Simulation summary

r2SCAN meta-GGA gives an O atom (bonded to 1 In, 2 Ga and 1 Zn; to 1 In, 1 Ga and 1 Zn without the defect; 3.25 Å from the defect) at interstitial H (charge -1; as a hydroxyl; nearest metals Ga at 2.5 Å, In at 2.7 Å, Zn at 3.0 Å, In at 3.4 Å and In at 3.5 Å) in a-InGaZnO4 cooled at a rate of 270 × 10¹² K/s (remark: such values missed their lab check; a learned potential made the glass; it may ionize in a larger cell; metals trap two of the electrons, and in HSE06 such forms are almost never as stable as charge +1) a C_Q (e²qQ/h) of ¹⁷O of 4.56 MHz and an electric field gradient asymmetry parameter of 0.80.